DFT results

- orthorhombic ordered Ta0.5Nb0.5GeSi2 (space group Pmmm, #47), at a pressure of 2.5 GPa: PET-OMat-S (machine-learned potential) volume 16 Å³/atom
- LiSbO3 (space group R-3), on the lattice of LiBiO3: DFT-r2SCAN mean electron mass 0.41 m_e
- In5P3As2 (space group R3m): GFN1-xTB (tight binding) bulk modulus 61 GPa
- orthorhombic ordered Ba0.5Sr0.5ZrO3 (space group Pmm2, #25), +1.2% axial strain in the [001] direction: MACE-MPA-0 (machine-learned potential) volume 15 Å³/atom
- trigonal CoIr2 (space group P-3m1, #164), +2% (0001) biaxial strain: PET-OMat-S (machine-learned potential) energy relative to the unstrained cell 19.55 meV/atom, mean in-plane stress, positive in tension 11.31 GPa
- ScAlN2 (space group C2/m): PET-OMat-S (machine-learned potential) volume 10 Å³/atom
- cubic Ga4N (space group Pm-3m, #221): DFT-r2SCAN (remark: doubtful: it includes the strain energy of another functional's geometry) energy of formation 0.5 eV/atom
- ZrGeSiO6 (space group P2): rigid-ion Morse (force field) lowest optical phonon at the zone centre (negative if imaginary) -38.63 cm⁻¹